We ran GGA-PBEsol on the (110) surface of WMoAl2 (space group P4mm) (6.8 Å film) and found that its computed band-gap energy is 0.00 eV.
We ran SevenNet-0 (machine-learned potential) on SrNi$_{2}$Ga$_{2}$ (space group I4/mmm) and found that its bulk elastic modulus is 53 GPa.
We ran PET-OMat-S (machine-learned potential) on CoAuSn$_{4}$ (space group P4/mmm) and found that its average volume per atom is 22.9 Å3/atom.
When β-GaS is calculated with SCAN, the computed width of the largest electronic gap close to E$_{F}$ is 1.920 eV and the computed HOMO-LUMO energy gap ΔE$_{HL}$ is 1.920 eV. Experimentally, it has a band gap of 2.5 eV.